Simulation summary

amorphous gallium-zinc oxide (2:1 Ga:Zn), O atom (bonded to 2 Ga and 1 Zn; 3.43 Å from the defect) at an O vacancy holding two H (charge +2; as one H on metal and a hydroxyl; the missing O was bonded to 2 Ga and 1 Zn; nearest metals Zn at 1.7 Å, Ga at 1.8 Å, Ga at 3.1 Å, Ga at 3.3 Å and Ga at 3.3 Å) / HSE06 on r²SCAN geometries (remark: such values missed their lab check; a learned potential made the glass; includes a lasting rearrangement of the glass) / electric quadrupole coupling constant C_Q of the O-17 nucleus: 5.05 MHz
amorphous indium-gallium oxide (3:1 In:Ga), O atom (bonded to 2 In and 1 Ga at 1.82 to 2.17 Å) (the lower in coupling of 2 such), undefected host, quenched structure no. 6 / DFT (r2SCAN) (remark: such values missed their lab check; a learned potential made the glass) / electric quadrupole coupling constant C_Q of the O-17 nucleus: 4.47 MHz / quadrupole asymmetry parameter η: 0.73
amorphous In-Ga-Zn oxide (In:Ga:Zn = 1:3:6), O atom (bonded to 1 Ga and 3 Zn; 3.22 Å from the defect) at an O vacancy with one H 2.3 Å away (charge -1; as H on metal; the missing O was bonded to 1 Ga and 3 Zn; the metals nearest to the vacant site are Ga at 1.5 Å, Zn at 1.7 Å, Zn at 1.7 Å, Zn at 2.6 Å and In at 3.4 Å) / HSE06 on r²SCAN geometries (remark: such values missed their lab check; a learned potential made the glass; metals trap two of the electrons, and in HSE06 such forms are almost never as stable as charge +1) / electric quadrupole coupling constant C_Q of the O-17 nucleus: -2.18 MHz
amorphous indium-gallium oxide (1:5 In:Ga), O atom (bonded to 3 Ga at 1.82 to 1.96 Å), undefected host, quenched structure no. 3 / HSE06 on r²SCAN geometries (remark: such values missed their lab check; a learned potential made the glass) / electric quadrupole coupling constant C_Q of the O-17 nucleus: 5.20 MHz
a-InGaZnO (In:Ga:Zn = 1:4:1), O atom (bonded to 1 In and 2 Ga; 3.83 Å from the defect) at interstitial H (charge -1; as H on metal; nearest metals Ga at 1.6 Å, Ga at 2.1 Å, In at 3.1 Å, Ga at 3.3 Å and Ga at 3.4 Å) / LAK on r²SCAN geometries (remark: such values missed their lab check; a learned potential made the glass; usually not the lowest form at this charge; includes a lasting rearrangement of the glass) / electric quadrupole coupling constant C_Q of the O-17 nucleus: 5.74 MHz
amorphous indium-gallium oxide (1:2 In:Ga), O atom (bonded to 2 In and 1 Ga; 3.75 Å from the defect) at an O vacancy holding one H (charge +1; as H on metal; the missing O was bonded to 2 Ga; nearest metals Ga at 1.8 Å, Ga at 2.0 Å, Ga at 2.7 Å, In at 3.3 Å and In at 3.6 Å) / HSE06 on r²SCAN geometries (remark: such values missed their lab check; a learned potential made the glass) / electric quadrupole coupling constant C_Q of the O-17 nucleus: 5.62 MHz
amorphous gallium-zinc oxide (1:2 Ga:Zn), O atom (bonded to 1 Ga and 3 Zn; 3.85 Å from the defect) at an O vacancy (charge +2; the missing O was bonded to 1 Ga and 3 Zn; nearest metals Zn at 2.1 Å, Ga at 2.3 Å, Zn at 2.5 Å, Zn at 2.7 Å and Zn at 2.9 Å) / HSE06 on r²SCAN geometries (remark: such values missed their lab check; a learned potential made the glass; includes a lasting rearrangement of the glass; the sign means little, as η is near 1) / electric quadrupole coupling constant C_Q of the O-17 nucleus: 3.16 MHz
amorphous indium-gallium oxide (2:1 In:Ga), O atom (bonded to 1 In and 2 Ga; 3.56 Å from the defect) at interstitial H (charge +1; as a hydroxyl; nearest metals In at 2.5 Å, In at 2.6 Å, In at 2.7 Å, In at 2.7 Å and Ga at 3.2 Å) / LAK on r²SCAN geometries (remark: such values missed their lab check; a learned potential made the glass) / electric quadrupole coupling constant C_Q of the O-17 nucleus: 4.84 MHz
amorphous gallium-zinc oxide (1:1 Ga:Zn), O atom (bonded to 2 Ga and 1 Zn; 3.51 Å from the defect) at interstitial H (charge -1; as H on metal; nearest metals Ga at 1.5 Å, Zn at 2.1 Å, Ga at 2.7 Å, Zn at 2.9 Å and Ga at 3.1 Å) / DFT (r2SCAN) (remark: such values missed their lab check; a learned potential made the glass; usually not the lowest form at this charge; includes a lasting rearrangement of the glass) / electric quadrupole coupling constant C_Q of the O-17 nucleus: -3.51 MHz / quadrupole asymmetry parameter η: 0.70
a-InGaZnO (In:Ga:Zn = 3:1:2), O atom (bonded to 1 In and 3 Zn; 2.72 Å from the defect) at an O vacancy with one H 2.8 Å away (charge -1; as H on metal; the missing O was bonded to 1 In, 1 Ga and 2 Zn; the metals nearest to the vacant site are Ga at 1.5 Å, In at 1.8 Å, Zn at 2.7 Å, Zn at 2.9 Å and Zn at 3.0 Å) / DFT (r2SCAN) (remark: such values missed their lab check; a learned potential made the glass; it may ionize in a larger cell; metals trap two of the electrons, and in HSE06 such forms are almost never as stable as charge +1) / electric quadrupole coupling constant C_Q of the O-17 nucleus: 3.26 MHz / quadrupole asymmetry parameter η: 0.74
amorphous Ga-Zn oxide (Ga:Zn = 1:5), O atom (bonded to 4 Zn; 2.82 Å from the defect) at an O vacancy holding one H (charge +1; as H on metal; the missing O was bonded to 1 Ga and 2 Zn; nearest metals Ga at 1.7 Å, Zn at 1.9 Å, Zn at 2.1 Å, Ga at 3.2 Å and Zn at 3.2 Å) / LAK on r²SCAN geometries (remark: such values missed their lab check; a learned potential made the glass) / electric quadrupole coupling constant C_Q of the O-17 nucleus: 3.23 MHz
amorphous In-Ga-Zn oxide (In:Ga:Zn = 2:1:3), O atom (bonded to 1 In and 3 Zn; 2.81 Å from the defect) at an O vacancy holding two H (charge 0; as two H on metals; the missing O was bonded to 3 In and 1 Zn; nearest metals In at 2.0 Å, In at 2.1 Å, Zn at 2.5 Å, In at 2.6 Å and Zn at 3.2 Å) / LAK on r²SCAN geometries (remark: such values missed their lab check; a learned potential made the glass) / electric quadrupole coupling constant C_Q of the O-17 nucleus: 2.73 MHz